an independent-particle absorption spectrum (r2SCAN+rVV10, shifted to HSE06's gap) gives Cs1 O6 Os1 Te1 [P4_122, #91] (gap: HSE06, wavelength: 589, thickness: 500) a computed optical absorption edge minus bandgap of 0.08 eV, a n at 589 nm of 3.09 and a Δn at 589 nm of 0.274.